Compound; Symmetry; Case; Method; Remark; HSE06 diffusion barrier for interstitial copper along the most favourable path [eV]
monoclinic Ca2LaTaO6; Pc, #7; -; HSE06 (on a learned potential's structures, which DFT didn't relax again where its forces were small, with any size correction from that potential's own relaxations, and in HSE06's lattice); -; 0.807
monoclinic Ag2VO2(PO4) (SVPO); C2/m, #12; -; HSE06 (on a learned potential's structures, which DFT didn't relax again where its forces were small, with any size correction from that potential's own relaxations, and in HSE06's lattice); -; 0.541
rhombohedral Ho6NpO12; R-3, #148; -; a search for hops corrected in HSE06 (with a learned potential, which alone relaxed some or all structures); -; 1.542
AlGeO3; P-31m; -; a search for hops corrected in HSE06 (with a learned potential, which alone relaxed some or all structures); -; 0.145
cubic ZrSiO4 (zirconium(IV) silicate); F-43m, #216; -; a search for hops corrected in HSE06 (with a learned potential, which alone relaxed some or all structures); -; 0.664
PbNb2O6; C2/c; ion: Cu, by: interstitial, directions: 1; HSE06 (on a learned potential's structures, which DFT didn't relax again where its forces were small, with any size correction from that potential's own relaxations, and in HSE06's lattice); -; 0.724
orthorhombic BaCe2EuO6; Pmn2_1, #31; ion: Cu, by: interstitial, directions: 1; HSE06 (on a learned potential's structures, which DFT didn't relax again where its forces were small, with any size correction from that potential's own relaxations, and in HSE06's lattice); -; 1.083
monoclinic HfVO4; P2/c, #13; ion: Cu, by: interstitial, directions: 1; HSE06 (on a learned potential's structures, which DFT didn't relax again where its forces were small, with any size correction from that potential's own relaxations, and in HSE06's lattice); -; 0.7
orthorhombic BaLa2O4; Pnma, #62; ion: Cu, by: interstitial, directions: 1; HSE06 (on a learned potential's structures, which DFT didn't relax again where its forces were small, with any size correction from that potential's own relaxations, and in HSE06's lattice); -; 1.152
tetragonal GaOF; P4_12_12, #92; -; HSE06 (on a learned potential's structures, which DFT didn't relax again where its forces were small, with any size correction from that potential's own relaxations, and in HSE06's lattice); -; 0.057
scheelite-type barium molybdate(VI); -; -; HSE06 (on a learned potential's structures, which DFT didn't relax again where its forces were small, with any size correction from that potential's own relaxations, and in HSE06's lattice); -; 0.55
rhombohedral ZnMnTi2O6; R3, #146; ion: Cu, by: interstitial, directions: 1; a search for hops corrected in HSE06 (with a learned potential, which alone relaxed some or all structures); -; 0.402
orthorhombic Cs2ZrO3 (cesium metazirconate); Cmcm, #63; ion: Cu, by: interstitial, directions: 1; a search for hops corrected in HSE06 (with a learned potential, which alone relaxed some or all structures); here with no correction for the supercell's size; 1.008
rhombohedral Sc3AlO6; R-3, #148; -; a search for hops corrected in HSE06 (with a learned potential, which alone relaxed some or all structures); -; 1.373
monoclinic LaSbO4 (lanthanum orthoantimonate); C2/c, #15; -; HSE06 (on a learned potential's structures, which DFT didn't relax again where its forces were small, with any size correction from that potential's own relaxations, and in HSE06's lattice); -; 0.353
monoclinic LaBiO4; C2/c, #15; -; HSE06 (on a learned potential's structures, which DFT didn't relax again where its forces were small, with any size correction from that potential's own relaxations, and in HSE06's lattice); here with no correction for the supercell's size; 0.428
trigonal Ba3MgSi2O8; P-3, #147; -; a search for hops corrected in HSE06 (with a learned potential, which alone relaxed some or all structures); here with no correction for the supercell's size; 1.029
YIn(AsO4)2; I-4m2; -; a search for hops corrected in HSE06 (with a learned potential, which alone relaxed some or all structures); -; 0.24
orthorhombic PbTi2O6; Pbcn, #60; ion: Cu, by: interstitial, directions: 1; HSE06 (on a learned potential's structures, which DFT didn't relax again where its forces were small, with any size correction from that potential's own relaxations, and in HSE06's lattice); here with no correction for the supercell's size; 0.482
kyawthuite (BiSbO4); C2/c; -; HSE06 (on a learned potential's structures, which DFT didn't relax again where its forces were small, with any size correction from that potential's own relaxations, and in HSE06's lattice); -; 0.404
monoclinic Al4TiO8; C2/m, #12; -; HSE06 (on a learned potential's structures, which DFT didn't relax again where its forces were small, with any size correction from that potential's own relaxations, and in HSE06's lattice); -; 0.073
BiTiO3Cl; Pnma; ion: Cu, by: interstitial, directions: 1; HSE06 (on a learned potential's structures, which DFT didn't relax again where its forces were small, with any size correction from that potential's own relaxations, and in HSE06's lattice); -; 0.689
orthorhombic TiGeO4; Cmmm, #65; -; a search for hops corrected in HSE06 (with a learned potential, which alone relaxed some or all structures); here with no correction for the supercell's size; 0.191
monoclinic CaNiSi2O6; C2/c, #15; -; HSE06 (on a learned potential's structures, which DFT didn't relax again where its forces were small, with any size correction from that potential's own relaxations, and in HSE06's lattice); -; 0.296